Calculated properties

Compound & Symmetry & Case & Functional & Remark & Result & measured \\
\hline
Be$_{2}$Sb$_{4}$SiSn & I$\bar{4}$ & - & r²SCAN & - & lattice thermal conductivity κ$_{a}$ at 300 K from r2SCAN BTE calculations 27.14 W m-1 K-1; b-axis κ$_{l}$ at T = 300 K obtained by solving the BTE with the r²SCAN functional 27.14 W m-1 K-1; κ$_{ph}$ ∥ c (300 K, BTE, r2SCAN) 22.98 W m-1 K-1; κ-weighted median phonon MFP (r2SCAN, BTE, 300 K) 392.5 nm; Tr(κ$_{L}$)/3 of the isotopically pure material at 300 K (BTE, r2SCAN functional) 26.89 W m-1 K-1; r2SCAN BTE 4ph share of heat-carrying phonon scattering at T = 300 K 7.6 % & - \\
CoFe$_{3}$ & P4/mmm & - & r²SCAN & - & shear modulus μ 106 GPa; E 270 GPa & - \\
wolframite-type indium orthovanadate & - & - & r²SCAN, of the electrons alone, at long wavelengths & - & birefringence magnitude 0.194; n 2.478 & - \\
SmZnSb2 & C2221 & - & r²SCAN & - & E$_{f}$ -0.65 eV atom⁻¹ & - \\
CuOZr$_{3}$ & Cmcm & - & r²SCAN & - & line resistivity at 8 nm linewidth and 300 K (square cross-section, r2SCAN with any spin-orbit coupling correction) 58.7 μΩ·cm; Drude relaxation time at 300 K 5.69 fs; Ziman resistivity ρ$_{e}$-ph at T = 77 K (r²SCAN plus SOC correction, if any) 15.90 μΩ·cm; r2SCAN plasma frequency 3.06 eV; temperature coefficient of the phonon-limited resistivity at 300 K (r2SCAN, with any spin-orbit correction) 0.359 % per K; ratio of worst-direction to best-direction resistivity in r2SCAN, after any SOC correction 3.60 & - \\
BeTe$_{4}$Zn$_{3}$ & I$\bar{4}$2m & (102) slab & r²SCAN+rVV10 & - & valence band maximum below the vacuum level 5.45 eV & - \\
wurtzite-stannite CZGS & - & - & r²SCAN & - & electronic part of the relative permittivity at the r²SCAN level 7.74 & Cu2ZnGeS4 (phase not stated): electronic permittivity 6.3 (Sellmeier extrapolation to infinite wavelength, spectroscopic ellipsometry) \\
N$_{3}$Sc$_{2}$Ti$_{2}$ & C2/m & - & PBEsol with the coupling to phonons & - & electronic specific heat coefficient γ 9.21 mJ/(mol K²) & - \\
MoTi$_{2}$Zn & P4/mmm & - & r²SCAN+rVV10 & - & E$_{f}$ -0.21 eV atom⁻¹ & - \\
In$_{4}$MgNi & I4/mcm & (211) slab, non-spin-polarized & r²SCAN+rVV10 & - & work function φ 3.95 eV & - \\
chalcopyrite copper gallium ditelluride & - & temperature: 300 & Boltzmann equation in r²SCAN & - & orientation-averaged phonon thermal conductivity at 300 K from r²SCAN Boltzmann transport calculations 11.78 W m-1 K-1; smallest principal value of the lattice thermal conductivity tensor at 300 K from the Boltzmann transport equation with r²SCAN 11.73 W m-1 K-1; ratio of largest to smallest principal lattice thermal conductivity at 300 K from the phonon Boltzmann equation at the r²SCAN level 1.01; mean fractional phonon linewidth ⟨Γ/ω⟩ at T = 300 K from r²SCAN 1.0 %; proportion of κ$_{L}$ due to wave-like phonon tunnelling at 300 K (Boltzmann equation, r2SCAN) 1.24 % & thermal conductivity 0.064 W/(cm K) (chalcopyrite) \\
LiS$_{2}$Sm & R$\bar{3}$m & - & r²SCAN & - & E$_{f}$ -2.08 eV atom⁻¹ & - \\
B$_{2}$C$_{6}$Ca & Fmm2 & - & a photodiode's simulation (drift-diffusion, with HSE06's gap and carriers and r²SCAN+rVV10's spectrum) & - & PD bandwidth 41.26 GHz; bandwidth × quantum efficiency 41.258 GHz; photodiode saturation current density 6770.1 A/cm²; QE at 850 nm 100 % & - \\
Pb3Tb14Se24 & C2 & - & HSE & 4f levels left out & computed smallest direct gap 2.55 eV; computed energy gap including spin-orbit interaction 2.23 eV & - \\
Cd$_{4}$STe$_{3}$ & P3m1 & - & r²SCAN & - & electronic part of the relative permittivity at the r²SCAN level 7.03 & - \\
Fe$_{2}$Ge$_{2}$Sm & I4/mmm & - & r²SCAN & - & shear modulus μ 57 GPa; E 147 GPa & - \\
Bi$_{2}$In$_{2}$Sr & P6$_{3}$/mmc & - & r²SCAN+rVV10 & - & E$_{f}$ -0.47 eV atom⁻¹ & - \\
RuSi$_{2}$Sr & P2$_{1}$/m & (001) slab & r²SCAN & - & E$_{surf}$ 1.01 J/m² & - \\
R-niobia & - & - & r²SCANh & without LO-TO splitting & highest optical phonon frequency at Γ 840 cm⁻¹ & highest zone-centre phonon 995 cm⁻¹ (N, 298 K) \\
Be2SnSiP4 & I-4 & - & HSE & - & computed electronic band gap 1.62 eV & - \\
HgSSeZn & R3m & - & HSE & - & volume 24.5 Å³/atom & - \\
X1-lutetium orthosilicate & - & - & r²SCAN & - & E$_{f}$ -3.60 eV atom⁻¹ & - \\
ErZn$_{2}$ & Imma & - & r²SCAN & - & r2SCAN plasma frequency 4.39 eV; electrical resistivity of a square nanowire 8 nm wide at 300 K (r2SCAN) 32.5 μΩ·cm; phonon contribution to the resistivity at 77 K (Ziman formula, r2SCAN meta-GGA) 5.53 μΩ·cm; τ$_{Drude}$ (300 K, r2SCAN) 9.0 fs; phonon-limited temperature coefficient of resistivity α (r2SCAN, 300 K) 0.348 % per K; r2SCAN electrical resistivity anisotropy ratio (max/min) 1.67 & - \\
Li2Sm2Si3 & Cmcm & - & r²SCAN & - & volume 19.2 Å³/atom & - \\